Task: estimate the r2SCAN+U result for MnGeO4 (Pmn21).
Answer: spin-spiral rotation angle per unit length 155 ° per nm, modulation period of the spiral spin structure 23 Å and spin-spiral turn angle between the closest neighbors that turn, measured from collinear alignment 45 °